Simulation summary

Compound, Space group, System, Functional, Remark, Result
Si, -, "Ge-Au pair (GeSi–AuSi), net charge +1, S = 1 spin state, roughly Cs-symmetric", DD-PBE0 on HSE06 geometries, the ground state is unsure, sum of Au atomic spin populations 0.32 electrons; sum of Ge atomic spin populations 0.04 electrons; sum of Si atomic spin populations 1.64 electrons
diamond (C), -, "substitutional Au impurity (AuC), net charge -1, S = 1 spin state, roughly trigonal (C_3v)", DD-PBE0 on HSE06 geometries, -, sum of Au atomic spin populations 0.48 electrons; sum of C atomic spin populations 1.52 electrons
zinc-blende InP, F-43m, "Au on In's site, charge +1, spin 3/2, about Td symmetry", r2SCAN on HSE06 geometries, the ground state is unsure, sum of Au atomic spin populations 0.44 electrons; sum of In atomic spin populations 0.21 electrons; sum of P atomic spin populations 2.35 electrons